Computed values

We ran GAM on Hf3Sc3Rh4In6 (Amm2) and found that its mean density of states in a window of roughly ±0.4 eV centred on EF is 0.611 states/eV per atom.